At the PET-OMat-S (machine-learned potential) level, chalcopyrite InAuS₂ shows a V/N of 24.9 Å3/atom.